* Al₂WO₅ (space group P1̄): DFT-r2SCAN crystal density 6.36 g/cc, signed distance to the hull of all other phases (positive above) 97 meV per atom, cohesive energy 6.44 eV/atom
* NbCo₃P₂ (space group Pm): r2SCAN+rVV10 maximum local moment m_max 1.45 μB, μ_0M 0.39 T, magnitude of the spin polarization at the Fermi level 64 %, lowest energy among non-FM spin configurations, referenced to FM 6 meV per magnetic atom